Calculated properties

Crystal, Symmetry, System, Method, Remark, Result
Y6AsBi3Sb2, C2, +1.5% [100] uniaxial strain, GGA-PBEsol, -, "density of states within about 0.4 eV of the Fermi level 0.183 states/eV per atom; energy relative to the unstrained cell 1.289 meV/atom; uniaxial stress, positive in tension 1.049 GPa"
Ga2ZrHf, C2, -, vdW-DF2, -, density of states within about 0.4 eV of the Fermi level 0.618 states/eV per atom
AlNiCoTi, P4_222, -, optB86b-vdW, -, density of states within about 0.4 eV of the Fermi level 0.841 states/eV per atom
Nb4SO7, R3, -, r²SCAN, -, density of states within about 0.4 eV of the Fermi level 0.606 states/eV per atom
W3NbS7Se, P3m1, -, GFN1-xTB (tight binding), -, density of states within about 0.4 eV of the Fermi level 0.298 states/eV per atom
PbTa3, I-42m, biaxially strained by -4.5% in the (110) plane, HISS, -, "density of states within about 0.4 eV of the Fermi level 0.473 states/eV per atom; energy relative to the unstrained cell 63.89 meV/atom; mean in-plane stress, positive in tension -8.640 GPa"
In5AlP4Bi2, P3m1, -, GGA-PBEsol, -, density of states within about 0.4 eV of the Fermi level 0.202 states/eV per atom
Pt6TeSe7, Cm, -, OFR2, -, density of states within about 0.4 eV of the Fermi level 0.342 states/eV per atom
Al3Y9SO2, P-3m1, +0.75% [0001] uniaxial strain, HISS, -, density of states within about 0.4 eV of the Fermi level 0.581 states/eV per atom
C12H36Br2P4Tc, I-42m, -, r2SCAN+rVV10, -, density of states within about 0.4 eV of the Fermi level 0.051 states/eV per atom; spin polarisation near the Fermi level -99.31 %; largest spin moment on one atom 0.825 μB
GaAu2Se3, Cc, -, WC, -, density of states within about 0.4 eV of the Fermi level 0.403 states/eV per atom
Bi3Ca7O2, I4/mmm, biaxially strained by +0.8% in the (001) plane, MS-PBEl, -, density of states within about 0.4 eV of the Fermi level 0.375 states/eV per atom
Cu2NiSiSe4, Pmn21, -, GGA-PBEsol, -, density of states within about 0.4 eV of the Fermi level 0.694 states/eV per atom; spin polarisation near the Fermi level -14.79 %; largest spin moment on one atom 0.383 μB
Ta6ZrC7, C2/m, biaxially strained by +1% in the (001) plane, GGA-PBEsol, -, "density of states within about 0.4 eV of the Fermi level 0.300 states/eV per atom; energy relative to the unstrained cell 4.535 meV/atom; mean in-plane stress, positive in tension 6.399 GPa"
RuIr3O8, Immm, +3% [100] uniaxial strain, GGA-PBEsol, -, "density of states within about 0.4 eV of the Fermi level 0.470 states/eV per atom; energy relative to the unstrained cell 14.89 meV/atom; uniaxial stress, positive in tension 15.48 GPa"
Sr3ZrFeRuO9, P3m1, -, r²SCAN, -, density of states within about 0.4 eV of the Fermi level 0.195 states/eV per atom; spin polarisation near the Fermi level -93.84 %; largest spin moment on one atom 1.635 μB
Co2Mn13, C2/m, under an applied pressure of 2.5 GPa, GGA-PBEsol, doubtful, density of states within about 0.4 eV of the Fermi level 1.318 states/eV per atom; spin polarisation near the Fermi level 10.59 %; largest spin moment on one atom 1.290 μB
VTiB2, P2_1/c, -, OFR2, -, density of states within about 0.4 eV of the Fermi level 0.425 states/eV per atom
Zn3Ni2Ba, Cmcm, -, BEEF-vdW, -, density of states within about 0.4 eV of the Fermi level 0.581 states/eV per atom
Sn4CuAuPd2, P312, -, rev-vdW-DF2, -, density of states within about 0.4 eV of the Fermi level 0.388 states/eV per atom
Re3W2S6Se4, Cm, under an applied pressure of 2 GPa, HLE17, -, density of states within about 0.4 eV of the Fermi level 0.391 states/eV per atom
MgNi6As4, P-6m2, -, BEEF-vdW, -, density of states within about 0.4 eV of the Fermi level 0.607 states/eV per atom
In4AuIrCaSr, P1, biaxially strained by +2% in the (001) plane, r²SCAN, -, "density of states within about 0.4 eV of the Fermi level 0.453 states/eV per atom; energy relative to the unstrained cell 5.360 meV/atom; mean in-plane stress, positive in tension 1.749 GPa"
Sc3CoGaAl2SnGe, Ima2, -, HSE, -, density of states within about 0.4 eV of the Fermi level 0.264 states/eV per atom
CoAuCu4Sn6, P-3m1, -, TM, -, density of states within about 0.4 eV of the Fermi level 0.434 states/eV per atom
U2RuGa8, P4/mmm, +1.6% uniaxial strain along [001], mBEEF, not the ground state, density of states within about 0.4 eV of the Fermi level 0.804 states/eV per atom; spin polarisation near the Fermi level 36.82 %
Ga10PtLa2, I4/mmm, -, GGA-PBEsol, -, density of states within about 0.4 eV of the Fermi level 0.272 states/eV per atom
RhNiF6, P-31c, -, GAM, -, density of states within about 0.4 eV of the Fermi level 0.652 states/eV per atom; spin polarisation near the Fermi level -73.58 %; largest spin moment on one atom 1.723 μB
Hf6PtSn, R-3, -, GGA-PBEsol, -, density of states within about 0.4 eV of the Fermi level 0.939 states/eV per atom
Pd8PtCo2, C2/m, -, r²SCAN, -, density of states within about 0.4 eV of the Fermi level 0.977 states/eV per atom; spin polarisation near the Fermi level -36.12 %; largest spin moment on one atom 2.308 μB
WUB4, Cmmm, biaxially strained by +1% in the (001) plane, r²SCAN, -, density of states within about 0.4 eV of the Fermi level 0.475 states/eV per atom; spin polarisation near the Fermi level 29.37 %
MoPd2Cu, Fmmm, -, GGA-PBEsol, doubtful: it relaxed to a cell whose proportions differ from the given one's by over 8%, density of states within about 0.4 eV of the Fermi level 0.890 states/eV per atom